DFT results

β-Si3N4, Si-site Mg paired with H in an interstitial position (Mg_Si–H_i), spin state with total moment 1 μB for defect charge 0 and 0 μB for defect charge -1, metastable form of the defect at charge 0 by HISS (remark: such values missed their lab check) → ħω_eff, charge state q = 0, along the 0/-1 configuration coordinate 67 meV, reorganisation energy λ for q = -1, starting at the q = 0 equilibrium geometry 1.02 eV, Huang–Rhys factor in charge state -1, starting from the geometry of charge state 0 12, ħω_eff, charge state q = -1, along the 0/-1 configuration coordinate 75 meV, free-to-bound emission linewidth at 0 K (electron capture in charge state 0) 0.69 eV
InGaZnO4 (space group P2/m), Si on Ga's site next to Zn on Ga's site, with its cations ordered, net spin 1 μB at charge +1 and 0 μB at charge 0 by r²SCAN (remark: one charge would lose its carrier to a band; such values missed their lab check) → ħω_eff, charge state q = +1, along the +1/0 configuration coordinate 30 meV, reorganisation energy λ for q = 0, starting at the q = +1 equilibrium geometry 0.39 eV, Huang–Rhys factor in charge state 0, starting from the geometry of charge state +1 7.2, ħω_eff, charge state q = 0, along the +1/0 configuration coordinate 37 meV, free-to-bound emission linewidth at 0 K (electron capture in charge state +1) 0.37 eV